thermal ALD of NbSi2 on Si-terminated NbSi2(10-12) from NbCp(CO)4, then SiH3Cl, doses: 10 Pa for 2 s then 100 Pa for 10 s, with 5 s purges by a mean-field microkinetic model on optB88-vdW//rev-vdW-DF2 (worse than guessing on published processes) (remark: this model missed its lab check; the model has no sink for the precursor's carbon, so any that stays limits growth; saturation is unsure, as dense layers rebuild the surface; no growth of NbSi2, with solid SiC favoured; that may be false, as this functional puts deposition too far uphill) -> net Nb growth per cycle (100 °C) 0.00 atoms/nm², net Si growth per cycle (100 °C) 0.00 atoms/nm², net Nb growth per cycle (200 °C) 0.00 atoms/nm², net Si growth per cycle (200 °C) 0.00 atoms/nm², net Nb growth per cycle (300 °C) 0.00 atoms/nm², net Si growth per cycle (300 °C) 0.00 atoms/nm²